Calculated properties

PBEsol gives L10 PtPd [P4/mmm] (under biaxial strain of -1.5% in the (001) plane) a density of states within about 0.2 eV of the Fermi level of 1.820 states/eV per atom, an energy relative to the unstrained cell of 5.168 meV/atom and a mean in-plane stress, positive in tension of -3.705 GPa.